DFT results

the study of doping limits (r²SCAN, against HSE06's band edges) predicts that Al4SiC4 (space group Pnma) has a p-type doping limit above the VBM of 1.15 eV, a CBM energy minus n-type Fermi-level pinning energy of 0.49 eV and a max(n-type doping limit below CBM, p-type doping limit above VBM) of 1.15 eV. the study of doping limits (r²SCAN, against HSE06's band edges) gives ordered Mg0.75Zn0.25Te (space group No. 31) a p-type doping limit above the VBM of 0.01 eV and a CBM energy minus n-type Fermi-level pinning energy of 0.399 eV. the study of doping limits (r²SCAN, against HSE06's band edges) gives MgCa5O6 (space group No. 12) a p-type doping limit above the VBM of 0.12 eV and a CBM energy minus n-type Fermi-level pinning energy of 0.47 eV. the study of doping limits (r²SCAN, against HSE06's band edges) predicts that Nb2SrO6 (space group No. 60) has a p-type doping limit above the VBM of 1.59 eV. the study of doping limits (r²SCAN, against HSE06's band edges) predicts that HgGa4As4S (space group Cm) has a p-type doping limit above the VBM of 0.30 eV, a CBM energy minus n-type Fermi-level pinning energy of 0.09 eV and a lesser of the p-type doping limit above E_V and the n-type doping limit below E_C of 0.09 eV. the study of doping limits (r²SCAN, against HSE06's band edges) gives SnIn2S (space group No. 122) a p-type doping limit above the VBM of 0.09 eV. the study of doping limits (r²SCAN, against HSE06's band edges) predicts that BiInO4 (space group P2/c) has a p-type doping limit above the VBM of 1.71 eV and a CBM energy minus n-type Fermi-level pinning energy of -1.63 eV. the study of doping limits (r²SCAN, against HSE06's band edges) gives CdAlAsSe (space group Pmn21) a p-type doping limit above the VBM of 0.52 eV and a CBM energy minus n-type Fermi-level pinning energy of -0.14 eV. the study of doping limits (r²SCAN, against HSE06's band edges) predicts that ordered Mg0.2Hg0.8Te (space group No. 82) has a p-type doping limit above the VBM of -0.07 eV and a CBM energy minus n-type Fermi-level pinning energy of -0.45 eV. the study of doping limits (r²SCAN, against HSE06's band edges) predicts that Ta7InO19 (space group No. 188) has a p-type doping limit above the VBM of 1.83 eV. the study of doping limits (r²SCAN+rVV10, against HSE06's band edges) predicts that GaMgAgTe3 (space group No. 122) has a p-type doping limit above the VBM of 0.42 eV and a CBM energy minus n-type Fermi-level pinning energy of 0.63 eV. the study of doping limits (r²SCAN, against HSE06's band edges) predicts that cubic GaSb has a p-type doping limit above the VBM of -0.84 eV, a CBM energy minus n-type Fermi-level pinning energy of -0.27 eV and a max(n-type doping limit below CBM, p-type doping limit above VBM) of -0.27 eV. the study of doping limits (r²SCAN, against HSE06's band edges) predicts that InRb2Ge4As7 (space group No. 8) has a p-type doping limit above the VBM of 0.62 eV, a CBM energy minus n-type Fermi-level pinning energy of -0.02 eV and a lesser of the p-type doping limit above E_V and the n-type doping limit below E_C of -0.02 eV. the study of doping limits (r²SCAN, against HSE06's band edges) gives YLa3O6 (space group No. 206) a p-type doping limit above the VBM of 0.64 eV and a CBM energy minus n-type Fermi-level pinning energy of -0.21 eV. the study of doping limits (r²SCAN+rVV10, against HSE06's band edges) gives CaLa2Se4 (space group I-42d) a p-type doping limit above the VBM of 1.28 eV and a CBM energy minus n-type Fermi-level pinning energy of -0.07 eV. the study of doping limits (r²SCAN, against HSE06's band edges) predicts that GaZnCuSe3 (space group No. 122) has a p-type doping limit above the VBM of 0.17 eV, a CBM energy minus n-type Fermi-level pinning energy of 0.44 eV and a lesser of the p-type doping limit above E_V and the n-type doping limit below E_C of 0.17 eV. the study of doping limits (r²SCAN+rVV10, against HSE06's band edges) predicts that Cu2BeGeS4 (space group I-4) has a p-type doping limit above the VBM of 0.07 eV and a CBM energy minus n-type Fermi-level pinning energy of 1.046 eV. the study of doping limits (r²SCAN, against HSE06's band edges) predicts that Bi4CaO9 (space group No. 13) has a p-type doping limit above the VBM of 1.04 eV. the study of doping limits (r²SCAN+rVV10, against HSE06's band edges) predicts that CuGaTeS (space group Cc) has a p-type doping limit above the VBM of -0.25 eV and a CBM energy minus n-type Fermi-level pinning energy of 0.74 eV. the study of doping limits (r²SCAN, against HSE06's band edges) gives cubic ScN a p-type doping limit above the VBM of -0.39 eV, a CBM energy minus n-type Fermi-level pinning energy of -2.50 eV and a lesser of the p-type doping limit above E_V and the n-type doping limit below E_C of -2.50 eV. the study of doping limits (r²SCAN, against HSE06's band edges) predicts that ScY3O6 (space group No. 206) has a p-type doping limit above the VBM of 0.70 eV and a CBM energy minus n-type Fermi-level pinning energy of -0.10 eV. the study of doping limits (r²SCAN+rVV10, against HSE06's band edges) gives orthorhombic ZnGeN2 a p-type doping limit above the VBM of 1.24 eV and a CBM energy minus n-type Fermi-level pinning energy of 0.00 eV. the study of doping limits (r²SCAN+rVV10, against HSE06's band edges) gives ordered Mg0.5Hg0.5Te (space group No. 122) a p-type doping limit above the VBM of 0.15 eV and a CBM energy minus n-type Fermi-level pinning energy of 0.17 eV. the study of doping limits (r²SCAN, against HSE06's band edges) gives Ba2HgO3 (space group R-3m) a p-type doping limit above the VBM of 0.47 eV. the study of doping limits (r²SCAN+rVV10, against HSE06's band edges) predicts that SnTlRh3S2 (space group No. 166) has a p-type doping limit above the VBM of -0.11 eV. the study of doping limits (r²SCAN, against HSE06's band edges) gives Rb2SrZn2O4 (space group C2/m) a p-type doping limit above the VBM of 0.80 eV and a CBM energy minus n-type Fermi-level pinning energy of -0.06 eV. the study of doping limits (r²SCAN, against HSE06's band edges) predicts that BiErO3 (space group No. 73) has a p-type doping limit above the VBM of 0.54 eV and a CBM energy minus n-type Fermi-level pinning energy of 1.65 eV. the study of doping limits (r²SCAN+rVV10, against HSE06's band edges) gives AlGa2AsTe3 (space group No. 9) a p-type doping limit above the VBM of -0.16 eV and a CBM energy minus n-type Fermi-level pinning energy of 0.464 eV. the study of doping limits (r²SCAN, against HSE06's band edges) gives BeZnSi2N4 (space group No. 4) a p-type doping limit above the VBM of 1.81 eV and a CBM energy minus n-type Fermi-level pinning energy of 1.78 eV. the study of doping limits (r²SCAN, against HSE06's band edges) gives Ag3SbS4 (space group I-42m) a p-type doping limit above the VBM of 0.11 eV. the study of doping limits (r²SCAN, against HSE06's band edges) predicts that BeZn3Te4 (space group No. 121) has a p-type doping limit above the VBM of -0.64 eV, a CBM energy minus n-type Fermi-level pinning energy of 0.94 eV and a max(n-type doping limit below CBM, p-type doping limit above VBM) of 0.94 eV. the study of doping limits (r²SCAN, against HSE06's band edges) gives ZnAlAsS (space group Pmn21) a p-type doping limit above the VBM of 0.32 eV, a CBM energy minus n-type Fermi-level pinning energy of 0.80 eV and a max(n-type doping limit below CBM, p-type doping limit above VBM) of 0.80 eV.